rev-vdW-DF2//r²SCAN+rVV10 gives the etch step (*N)2(*NH)SiF + HF(g) + HF(g) → (*N)(*NH)SiF2 + *NH + HF(g) (HF breaking the Si-N back bond (to *N), with a second HF as the proton's relay) on (0001)-oriented β-Si3N4 capped with F and NH at respective areal densities of 6.0 and 6.0 per nm² (1.50 nm² cell) (remark: r2SCAN+rVV10 missed its lab check on barriers; the saddle may be that of another motion) an energy barrier from the adsorbed reactants to the transition state of 0.86 eV, an E(TS) − E(separated reactants) of 0.20 eV and an overall activation energy (maximum energy rise from any state to any later state, desorption included) of 0.89 eV.
HSE06-D3(BJ)//r²SCAN+rVV10 predicts that the reaction Sn-O-H* + SiH(NMe2)3 → Sn-O-SiH(NMe2)2* + HNMe2 (next cycle's ligand exchange; following O-H* + SnCl4 → O-SnCl3* + HCl and then O-SnCl3* + H2O → O-SnCl2(OH)* + HCl and then O-SnCl2(OH)* + H2O → O-SnCl(OH)2* + HCl and then O-SnCl(OH)2* + H2O → O-Sn(OH)3* + HCl; the grafted Sn is bonded to one O and one OH of the surface) on hydroxylated α-cristobalite SiO2(101) (single silanols, 4.9 OH/nm²) (1.63 nm² cell) (remark: r2SCAN+rVV10 missed its lab check on barriers; a lower path may exist; the barrier may be largely the molecule's release from another site; the starting surface has a lower form) has an E_a (from the adsorbed state) of 0.54 eV, a ΔE‡ relative to separated reactants of -0.48 eV, a reverse energy barrier from the product state before desorption of 1.47 eV and an overall activation energy (maximum energy increase from any state to any later state, including desorption) of 0.68 eV.
rev-vdW-DF2//r²SCAN+rVV10 predicts that the reaction CH3(g) + H* → CH4(g) (abstraction by a radical) at a surface Ge atom next to Si on (2×1) phase of H-capped Si(001) (2.36 nm² cell) (remark: r2SCAN+rVV10 missed its lab check on barriers) has an E_a (from the adsorbed state) of -0.02 eV, a ΔE‡ relative to separated reactants of -0.16 eV, a reverse energy barrier from the product state before desorption of 1.60 eV and an overall activation energy (maximum energy increase from any state to any later state, including desorption) of 0.14 eV.
RPBE//r²SCAN+rVV10 predicts that the etch step Cl2(g) → Cl (on a further Ge) + Cl (on a further Ge), with the surface's Ge-Ge and Ge-Ge parted, and Ge-H formed (the first reaction of Cl2 near the Ge-Ge back bond of (*Ge)GeCl3; once the site has reacted with 2 HCl) on H-terminated Ge(111) (one H per surface Ge atom) (1.25 nm² cell) (remark: r2SCAN+rVV10 missed its lab check on barriers; another bond may react more easily) has an energy barrier from the adsorbed reactants to the transition state of 0.55 eV, an E(TS) − E(separated reactants) of 0.82 eV, an E_a (reverse) of 1.11 eV and an effective barrier (largest energy rise from an earlier to a later state along the pathway) of 0.82 eV.
rev-vdW-DF2//r²SCAN+rVV10 predicts that the reaction Ge2H5* + H* → GeH2* + GeH4(g) (elimination from an adsorbed fragment; the group's GeH3 leaves with the other site's H, and its Ge atom bonds to that site) at two bonded surface atoms (Si-Ge2H5 and Si-H) on otherwise H-passivated Si(110) surface (1.25 nm² cell) (remark: not checked against measurements; a higher saddle may lie on the way; the saddle covers only part of the step) has an E_a of 2.48 eV and a reverse energy barrier from the product state before desorption of 0.86 eV.
RPBE//r²SCAN+rVV10 gives the etch step *Ti + *OH + HI(g) → *Ti-I + H2O(g) (HI turning OH into H2O) on hydroxylated anatase TiO2(001) bearing 4.7 terminal OH groups per nm² (1.28 nm² cell) (remark: not checked against measurements; a barrierless path may exist; a higher saddle may lie on the way; the saddle covers only a later part of the step; the saddle may be that of another motion) a transition-state energy relative to the initial state of the path of 0.29 eV and an energy of the transition state relative to the isolated reactants of 0.25 eV.
RPBE//r²SCAN+rVV10 predicts that the etch step *OH + *OH → *O + H2O(g) (H2O forming from OH and a neighbouring OH; once the site has reacted with 2 HBr) on clean wurtzite ZnO(10-10) surface (1.34 nm² cell) (remark: not checked against measurements; the initial surface may have a lower form) has a reaction barrier of 1.81 eV and a backward activation energy E_a,b (adsorbed products as reference) of 0.77 eV.
r²SCAN+rVV10 gives the ligand transfer F* + AlCl(CH3)2 → CH3* + AlFCl(CH3), which hands CH3 to the added Al atom (originally bonded to 5 F; already with 1 CH3 in place of as many F) on alpha-AlF3 (01-12) slab with one surplus AlF3 formula unit on the surface (1.92 nm² cell) (remark: this method missed its lab check on barriers; a higher saddle may lie on the way; a lower path may exist; the barrier may be largely the molecule's release from another site; the saddle covers only part of the step) an intrinsic activation energy (relative to the adsorbed reactant) of 1.69 eV, an energy of the transition state relative to the isolated reactants of -0.57 eV, a transition-state energy relative to the adsorbed products of 1.97 eV and an overall energy barrier, desorption included (largest energy rise from any state to any later state) of 3.03 eV.